Within EAM (force field), a TiW₂(0001) slab [P3̄m1, #164] (13.7 Å thick) is found to have a surface energy of 2.79 J/m². Within DFT (r2SCAN), the (010) surface of monoclinic ZrO2 [P21/c] (13.1 Å film) is found to have a surface energy of 2.59 J/m². Measurements on ZrO2 (monoclinic, P21/c) find a mean surface energy of 2.9 J/m² (surface enthalpy, hydrated surface, averaged over facets, calorimetry on nanoparticles).